DFT (r2SCAN) run on CaGa2As2 (11-20) surface (No. 166), 4.0-Å-thick slab finished: electron affinity (EA) = 2.96 eV
DFT (r2SCAN) run on Ga2TeSe (No. 156), two-dimensional structure, 1-layer slab (remark: doubtful) finished: electron affinity (EA) = 3.64 eV